Calculations on O_i near the a-Al₂O₃/a-In₃GaZn₂O₈ interface (3.6 Å into the amorphous Al2O3 from interface 1, bonded to 1 Al + 1 In + 1 O at charge +1, bonded to 3 Al at charge -2) with HSE06 hybrid DFT (remark: one site in one model) yield a net spin moment (charge state -1) of 1 μB, a length of the O atom's shortest bond, to Al (charge state -1) of 1.867 Å, an intrinsic atomic orbital (IAO) charge of the O atom (charge state -1) of -0.56 e and a largest Hirshfeld spin of one atom, on O (charge state -1) of 0.68 μB.

With rev-vdW-DF2 on r2SCAN+rVV10 geometries, we obtain for one Cl atom on free-standing 1H-MoS₂ monolayer doped with one O on an upper-face S site (at the transition state for permeation) (remark: bonds of the sheet break open; new bonds form within the sheet) a net spin moment of 1 μB.

Calculations on W substituting for Zn, with H added, near the a-Al₂O₃/a-InGaZn₄O₇ interface (in the amorphous Al₂O₃, 0.0 Å away from interface 1) with HSE06 hybrid DFT (remark: one site in one model; the passivant doesn't stay bonded at the defect; its depth differs with its charge) yield a net spin moment (charge state +1) of 0.00 μB.

Calculations on the H-decorated V_O near the interface between the (001) face of monoclinic HfO₂ and amorphous SiO₂ (2.5 Å from interface 1 in m-HfO₂) with HSE06 hybrid DFT (remark: one site in one model) yield a net spin moment (charge state 0) of 1 μB, a length of the H atom's shortest bond, to Hf (charge state 0) of 1.986 Å, an intrinsic atomic orbital (IAO) charge of the H atom (charge state 0) of -0.29 e and a largest Hirshfeld spin of one atom, on Hf (charge state 0) of 0.32 μB.